According to r2SCAN+rVV10, Hg3 Se1 Te2 [#44] (remark: only rough, in a semimetal) has a middle principal plasma frequency normalised by the highest of 0.72.